atomic O adsorbed on Ru(0001) precovered with 1.3 (EtCp) per nm², 1.59 nm² cell | rev-vdW-DF2 | shortest bond from adsorbate O to surface Ru: 1.99 Å